Calculated properties

hexagonal TaGeSe₂ in P6̄m2, hexagonal by LAK → volume 23.3 Å³ per atom
trigonal InGa₅Sb₆ in P3m1, trigonal, -1% equibiaxial strain in (101̄0) by r2SCAN → volume 29.4 Å³ per atom